Computed values

According to r2SCAN+SOC, K2NaYI6 (R3) has a calculated E$_g$ (direct) of 3.595 eV.

According to RPA@r2SCAN, the Nb-V-Ni compound Nb$_2$V$_3$Ni (R-3m) has a formation energy from the elements of -0.1 eV per atom.